Formula; Space group; Functional; D(E) averaged from about 0.2 eV below to about 0.2 eV above E_F [states/eV per atom]
CdCaSb; P-62m; revPBE; 0.506